Q: What does DFT-PBEsol give for Ca1 Ir1 Mg2 (Cmcm) ((001)-plane biaxial strain: -0.5%)?
A: The volume is 21.5 A^3/atom.

Q: What does vdW-DF3-opt2 give for alpha-niobium dioxide (I41/a) (remark: without LO-TO splitting)?
A: The ω_max(Γ) is 743 cm^-1.

Q: What does r2SCAN+D3(BJ) give for HfZrVS6 (R3)?
A: The volume is 20.7 A^3/atom.

Q: What does PET-OMat-S (machine-learned potential) give for Co1 Ga8 Pt1 (Cmmm)?
A: The heat of formation is -0.19 eV atom⁻¹.

Task: estimate the PET-OMat-S (machine-learned potential) result for Fe1 La1 Pt1 Sc1 Zn4 (Amm2) (remark: without LO-TO splitting).
Answer: ω_max(Γ) 219 cm^-1

Task: estimate the r2SCAN-L result for Al7 In1 N2 P6 (Pmm2) (uniaxial strain ∥ [010]: -1.2%).
Answer: E_strain 1.333 meV/atom and uniaxial tensile stress (negative in compression) -1.951 GPa

Task: estimate the hybrid DFT (HSE06) result for ordered Al0.875In0.125N (P-3m1).
Answer: computed band-gap energy 5.18 eV

Task: estimate the PET-OMat-S (machine-learned potential) result for MnFe2CoNi (Fmm2) (+1% uniaxial strain along [010]).
Answer: volume 11.2 A^3/atom